compound & symmetry & case & method & remark & result \\
\hline
Sn6SiO8 & F-43m & neutral Si vacancy, Si-rich & r2SCAN & - & formation energy 9.45 eV \\
α-Zr2O(PO4)2 & C2/m & - & r2SCAN & - & enthalpy of formation -3.09 eV atom⁻¹ \\
CaZrGeO₅ & P1̄, No. 2 & - & HSE06 & - & theoretical band gap E_g 5.63 eV \\
Al₅As₃Se₃ & Pmm2, No. 25 & - & r2SCAN+rVV10 & - & crystallographic density D_x 3.79 g cm⁻³; E_hull (compound itself excluded from the hull) 8 meV atom⁻¹; crystal binding energy relative to isolated atoms 4.05 eV atom⁻¹ \\
Mo3N2 & R-3m & - & r2SCAN & - & magnetization M 0.00 Bohr magnetons per atom \\
Ba₆As₃O₂ & I4/mmm, No. 139 & - & r2SCAN+rVV10 & - & magnetization M 0.00 Bohr magnetons per atom \\
Ac₃Pt₈Au & R3m, No. 160 & - & r2SCAN & - & enthalpy of formation -0.97 eV atom⁻¹ \\
Mg16NS15 & Fmm2 & (010) surface & r2SCAN & perhaps lowered by a distortion & surface formation energy 0.77 J m-2 \\
Mg23HgZn8Te32 & P-42m & - & HSEsol & - & theoretical SOC-corrected band gap 2.33 eV; crystallographic density D_x 4.37 g cm⁻³; E_hull (compound itself excluded from the hull) 14 meV atom⁻¹ \\
Ca₂CeO₄(010) surface & Pbam, No. 55 & - & r2SCAN & - & anion-site hydrogen adsorption energy ΔE_ads 0.00 eV \\
rock-salt ScAs & Fm-3m & - & r2SCAN & - & magnetization M 0.00 Bohr magnetons per atom \\
Ba₅Ta₄O₁₅ & P3̄m1, No. 164 & - & Slack's formula on r2SCAN's elastic constants & - & lattice thermal conductivity at 300 K from the Slack model 4.8 W/(m K) \\
Zn₂TaN₃ & Cmc2₁, No. 36 & - & r2SCAN+rVV10 & - & crystallographic density D_x 7.87 g cm⁻³; E_hull (compound itself excluded from the hull) 6 meV atom⁻¹; crystal binding energy relative to isolated atoms 5.07 eV atom⁻¹ \\
Na₃Ag₃W₂O₆F₆ & R3̄, No. 148 & - & r2SCAN+rVV10 & - & crystallographic density D_x 6.11 g cm⁻³; E_hull (compound itself excluded from the hull) -21 meV atom⁻¹; crystal binding energy relative to isolated atoms 4.83 eV atom⁻¹ \\
Ta₂Mo₃Si & P6₃/mmc, No. 194 & - & r2SCAN+rVV10 & - & enthalpy of formation -0.23 eV atom⁻¹ \\
AcSi₂ & I4₁/amd, No. 141 & - & r2SCAN & - & atomic volume 23.9 Å³/atom \\